Within r2SCAN meta-GGA, interstitial H near the interface of amorphous Al2O3 on bixbyite In2O3(001) (1.3 Å into the bixbyite In2O3 from interface 2, bonded to 1 O at charge +1, bonded to 1 In at charge -1) (remark: one site in one model; shallow levels aren't counted) is found to have an equilibrium charge state at any Fermi energy within the band gap of bixbyite-phase In2O3 of 1 e.